compound & case & method & remark & E_form (ref. CH4(g), H2O(g), H2(g)) [eV] & change in adsorption energy relative to the clean surface (positive = weaker binding) [eV] \\
\hline
CH2OH adsorbed on Ir(111) precovered with 9.7 O per nm² & 1.03 nm² cell & RPBE//rev-vdW-DF2 & the same calculation in rev-vdW-DF2 missed its lab check on clean surfaces; the layer rearranges into a higher form than its reference, and a lower one may exist; the search may have missed a lower arrangement of the layer & 2.12 & 0.51 \\